Crystal	Case	Method	Remark	Direct non-radiative multiphonon capture cross-section for electrons at 300 K, defect initially in charge state -2 [cm²]
aluminum nitride (AlN)	Ge–vacancy complex (Ge$_{Al}$–V$_{N}$), net spin 0 μB at charge -2 and 1 μB at charge -3	r²SCAN + one-dimensional multiphonon theory with HSE06 coupling	such values missed their lab check badly, and real capture can be far faster	7.6e-20